Calculated properties

## gaseous P(OEt)2, name: diethoxophosphorus
binary-encounter-Bethe (BEB) theory on Hartree-Fock orbitals with an ωB97M-V threshold results
remark: this method missed its lab check
peak electron-impact total ionization cross section (TICS): 16.3 Å²